Computed values

* Mg2AsP3 (space group C2): HSE06 calculated electronic band gap 1.82 eV
* RbMoSeO6 (space group P312, no. 149), uniaxial strain ∥ [11-20]: +3%: r²SCAN calculated electronic band gap 0.00 eV
* CdBe5S5Se (space group P3m1): HSEsol calculated electronic band gap 2.72 eV
* InGa5Se5S (space group Cm, no. 8), external pressure of 4 GPa: rVV10 calculated electronic band gap 0.47 eV